- Y5Rh4Si10 (P4/mbm): r²SCAN cell volume per atom 18 Å³ per atom
- SmNiSi3 (Cmmm): r²SCAN C11 243 GPa, C12 70.5 GPa, C13 53.8 GPa, C22 307 GPa, C23 65.3 GPa, C33 214 GPa
- SrMgIn6 (P4/mmm): r²SCAN reflectivity at 450 nm 70 %, reflectivity at 550 nm 70 %, reflectivity at 633 nm 69 %, reflectivity at 650 nm 69 %
- C17H16ClN2O2P (P-1): r²SCAN+rVV10 shifted to the HSE06 gap photon energy at which the direct absorption coefficient reaches 1 μm⁻¹ 3.79 eV, calculated excess of the optical onset over the energy gap 0.13 eV, photon energy at which the direct absorption coefficient reaches 10 μm⁻¹ 4.06 eV, α at 589 nm (direct transitions only) 0.00 per μm, ideal solar cell efficiency for a 0.5 μm thick absorber with direct absorption only 0.3 %